First-principles data

Calculations on one impact of a neutral 15 eV Ar atom on (100)-oriented Si slab with a 2×1 reconstruction and every dimer atom singly terminated by Cl (incident along the normal, aimed at a point 0.1 Å from the highest Si atom, on a line that passes 0.75 Å from Cl 1.9 Å above the top and 0.10 Å from Si at the top, slab at 0 K, at the moment of the greatest force on the projectile) with r2SCAN (remark: not checked against measurements; one trajectory, not a mean) yield a system potential energy measured from that of the unperturbed target and the free projectile of 6.93 eV.
With rev-vdW-DF2, we obtain for the Sb_Pd defect 3.9 Å below the Pd(100) surface (remark: this method missed its lab check on pure metals) an E<sub>subst</sub> for Sb replacing Pd, with μ(Sb) = E(SbH<sub>3</sub>, gas) − (3/2)E(H<sub>2</sub>, gas) and μ(Pd) = E(solid Pd) per atom of -3.46 eV.
Calculations on dissociative ionization of gaseous BCl(NH<sub>2</sub>) by electron impact to give BCl + NH<sub>2</sub>⁺ + 2 e⁻ with r²SCAN-D4//ωB97X-D3(BJ) (remark: not checked against measurements) yield a thermochemical reaction threshold ΔE(0 K) of 15.40 eV.
With r2SCAN, we obtain for an O atom (neighbours Ga at 1.90 Å (which has 4 O), Zn at 1.95 Å (3 O), Zn at 2.03 Å (4 O), Zn at 2.14 Å (4 O); 3.86 Å from the defect) at an O vacancy holding one H (charge 0; as H on metal; the missing O was bonded to 2 Ga and 1 Zn; nearest metals Ga at 1.6 Å, Ga at 1.9 Å, Zn at 2.5 Å, Zn at 3.0 Å and Zn at 3.3 Å) in a-Ga-Zn-O (cation ratio Ga:Zn = 1:1) (remark: a learned potential made the glass; this form is never the stable one in HSE06) an atomic s spin population ρ<sub>s</sub> in the PAW sphere of 0.003 electrons and a spin-up minus spin-down p occupancy of the atom's PAW sphere of 0.044 electrons.
With ωB97M-V//ωB97X-D3(BJ), we obtain for the gas-phase ion-pair formation e⁻ + ZnEt(SiMe3) → Zn(SiMe3)⁺ + C2H5⁻ + e⁻ (remark: not checked against measurements) a thermochemical reaction threshold ΔE(0 K) of 8.82 eV.
Calculations on H at an interstitial site in amorphous In-Zn oxide (In:Zn = 5:1 at. ratio) (174-atom supercell, sample 5) with HISS + transition-state theory with r²SCAN prefactors (remark: a learned potential made the glass; the activation energy is too high, to judge by measurements) yield an activation energy for defect diffusion (charge +1, 100–400 °C) of 1.38 eV and a log10 of the diffusion prefactor in cm²/s (charge +1, 100 to 400 °C) of -0.5.
With ωB97M-V//ωB97X-D3(BJ), we obtain for gaseous Ta(NtBu)H2⁻ (triplet, anion of: (tert-butylimido)dihydridotantalum) (remark: the singlet is spin-contaminated, so the true gap may differ much; a ground state's spin is unsure) a relative electronic energy of the singlet (triplet = 0) of 0.04 eV.
Calculations on the reaction Ir(acac)(CO)2(g) + 1/2 SiH4(g) → Ir(s) + 1/2 SiH3OC(CH3)(CHC(CH3)(O))(g) + 2 CHCOH(g) + 1/2 CO2(g) (acac: acetylacetonate) with ωB97M-V with measured sublimation enthalpies (remark: this method missed its lab check) yield a change in enthalpy on reaction, ΔH, at 298 K of 4.52 eV.
With ωB97M-V//ωB97X-D3(BJ), we obtain for the gas-phase dissociative electron attachment e⁻ + TaCl5(NCMe) → TaCl4(NCMe) + Cl⁻ (NCMe: acetonitrile) (remark: not checked against measurements) a thermochemical reaction threshold ΔE(0 K) of -0.10 eV.
Calculations on Ge at the C position (Ge<sub>C</sub>) in 4H-SiC (4H polytype, hexagonal C site, charge state +1, 1 unpaired electron, free-carrier scattering neglected, defect concentration 1×10²⁰ cm⁻³, T = 300 K, RTA) with HSE06 (partly with r²SCAN force constants) + T-matrix and Boltzmann transport (remark: the same calculation in r2SCAN missed its lab check on dopants that give free carriers; the defect's scattering is probably a little low; leaves out scattering by the defect's spin or reorientation; rough, as its electronic state depends on the k-points; the force constants are rough) yield a 50% accumulation frequency of the lattice thermal conductivity of 2.4 THz and a phonon mean free path (MFP) at which cumulative κ reaches 50% of the total of 1600 nm.
With r²SCAN+rVV10, we obtain for the reaction [C4H7O2]* + HfCp(NMe2)3 → NMe2* + [C4H7O2]Hf(C5H5)(NMe2)2* (HfCp(NMe2)3 = (cyclopentadienyl)tris(dimethylamido)hafnium) at a full inhibitor layer of butanoic acid (bound by nPrCOOH → C4H7O2* + ½ H2; 6.3 per nm²), less one molecule per cell, on clean Ru(0001) (1.57 nm² supercell) (remark: not checked against measurements; a structure isn't fully relaxed; a surface atom is drawn up, over an unknown barrier; from a constrained structure, not a true saddle) an E<sub>TS</sub> relative to the separated reactants of 6.10 eV and an activation energy from the adsorbed state of 6.76 eV.
With HSE06 ΔSCF on r²SCAN geometries, we obtain for an O atom (neighbours Ga at 1.89 Å (which has 4 O), In at 2.03 Å (4 O), Zn at 2.09 Å (4 O); 2.01 Å from the defect) at an O vacancy (charge 0; the missing O was bonded to 1 In, 2 Ga and 1 Zn; nearest metals Zn at 1.7 Å, Ga at 1.8 Å, Ga at 1.9 Å, In at 2.5 Å and Zn at 3.7 Å) in low-density non-crystalline InGaZnO<sub>4</sub> (mass density 5.24 g/cm³) (remark: not checked against measurements; a learned potential made the glass) an O 1s chemical shift in binding energy, referenced to the average of all O sites in the defect-free film of -0.32 eV.
With HSE06, we obtain for I at the P position (I<sub>P</sub>) in zinc-blende InP (F-43m, cubic) (charge state +2) an iodine–indium distance for the 4 closest indium neighbors of 3.01 angstrom and a spring constant along the I–In axis for each of the 4 nearest In atoms of 1.5 eV/Å².
Calculations on P at the Hf position (P<sub>Hf</sub>) in monoclinic HfO<sub>2</sub> (P2<sub>1</sub>/c, monoclinic) (spin magnetic moments of 0 and 1 μB in charge states +1 and 0, respectively, metastable in charge state 0) with HSE06 (remark: one charge is never the lowest (negative U)) yield a (+1/0) level relative to the valence band maximum of 5.17 eV and a (+1/0) level's depth below the conduction band minimum of 0.55 eV.
Calculations on the gas-phase dissociative electron attachment e⁻ + GaH(AsH3) → Ga(AsH3) + H⁻ with B2GP-PLYP-D3(BJ)//ωB97X-D3(BJ) (remark: not checked against measurements) yield a thermochemical reaction threshold ΔE(0 K) of 2.22 eV.
Calculations on Cu diffusion via vacancies in hexagonal MoP (P-6m2, hexagonal) (substitutional on the P site, paired with V_P) with r2SCAN yield a QTAIM (Bader) net atomic charge of Cu at the saddle point of -0.37 e, a μ(Cu) at the transition state of 0.0 μ_B, a defect relaxation volume in the saddle-point configuration of -2.4 Å³, a closest Cu-Mo contact in the saddle-point configuration of 2.51 angstrom and a closest Cu-P contact in the saddle-point configuration of 3.06 angstrom.
With r²SCAN with HSE06 band edges, we obtain for Ta at the Si position (Ta<sub>Si</sub>) in tetragonal GeSi<sub>3</sub> (P-4m2, tetragonal) (chemically ordered alloy, 2g lattice site, coordination shell of 2 Si and 2 Ge with mean radius 2.38 Å, chemical potential limit most favourable to the defect (Ta: -1.38 eV, Si: 0 eV, pure elements taken as zero)) (remark: not checked against measurements) a formation energy at the VBM for charge state +1 of 4.35 eV, a formation energy at the VBM for charge state 0 of 4.71 eV, a formation energy at the VBM for charge state -1 of 5.41 eV and a defect formation enthalpy with the Fermi energy at midgap of 4.71 eV.
With r²SCAN-D4//ωB97X-D3(BJ), we obtain for the gas-phase dissociation TiCpBr2 → TiCpBr + Br (remark: not checked against measurements) a 0 K bond dissociation energy of 3.93 eV.
With r2SCAN, we obtain for interstitial O in β-Ga2O3 (C2/m) (charge 0, on the O site with 3 Ga at 1.84 to 1.94 Å) an atoms-in-molecules (AIM) charge of one oxygen atom 2.6 Å from the defect's center of -1.30 e, an atoms-in-molecules (AIM) charge of one gallium atom 2.8 Å from the defect's center of 2.00 e, an atoms-in-molecules (AIM) charge of one oxygen atom 2.9 Å from the defect's center of -1.31 e, a mean QTAIM charge q(O) of 2 atoms 3.0 Å from the centre of the defect of -1.30 e, a mean QTAIM charge q(O) of 2 atoms 3.1 Å from the centre of the defect of -1.29 e and an atoms-in-molecules (AIM) charge of one gallium atom 3.1 Å from the defect's center of 1.92 e.
With scalar-relativistic PBE0, we obtain for the phosphorus–manganese neutral-atom pair in isolation (lowest electronic state found, unrestricted calculation) (remark: unlike r2SCAN's) a 2M_S at R = 1 Å of 2, a 2M_S at R = 1.2 Å of 4, a 2M_S at R = 1.5 Å of 2 and a 2M_S at R = 1.6 Å of 2.
With LAK on r²SCAN geometries, we obtain for crystalline InGaZnO<sub>4</sub> (R3m) at a substitutional Ge doping level of 1.4×10²¹/cm³ (Ga-site fraction 11.1%) (ordered uncharged dopants in a crystal with separate gallium and zinc layers, r2SCAN-optimized lattice of the undoped material, spin-orbit effects ignored) (remark: the same calculation in HSE06 missed its lab check) an E<sub>F</sub> − E<sub>VBM</sub> of 3.226 eV, a blue shift of the absorption edge of 1.258 eV, an electron optical effective mass of 0.463 m0 and a bare plasma energy of 2.01 eV.
With PBE0-D3(BJ)//ωB97X-D3(BJ), we obtain for the gas-phase dissociative ionization e⁻ + PCl2(NEt2) → PCl(NEt2) + Cl⁺ + 2 e⁻ (remark: not checked against measurements) a thermochemical reaction threshold ΔE(0 K) of 16.45 eV.
With r²SCAN+rVV10, we obtain for the reaction [C2H3O2]* + Hf(NMe2)4 → NMe2* + [C2H3O2]Hf(NMe2)3* (Hf(NMe2)4 = tetrakis(dimethylamido)hafnium) at a full inhibitor layer of acetic acid (bound by AcOH + OH* → C2H3O2* + H2O; 4.1 per nm²), less one molecule per cell, on amorphous MoO<sub>3</sub> slab with a surface OH density of 4.1 per nm², modeling the native oxide on molybdenum (1.46 nm² supercell) (remark: not checked against measurements; a structure isn't fully relaxed; from a constrained structure, not a true saddle; one patch of a glass that a learned potential made; the reference layer relaxed to a lower form) an E<sub>TS</sub> relative to the separated reactants of -1.32 eV.
Calculations on an O atom (bonded to 3 In at 2.06 to 2.11 Å) in amorphous In-Ga-Zn oxide (In:Ga:Zn = 1:2:1) (defect-free, quenched sample 1) with r2SCAN (remark: such values missed their lab check; a learned potential made the glass) yield a ¹⁷O quadrupolar coupling constant C_Q of 5.79 MHz and a η<sub>Q</sub> of 0.05.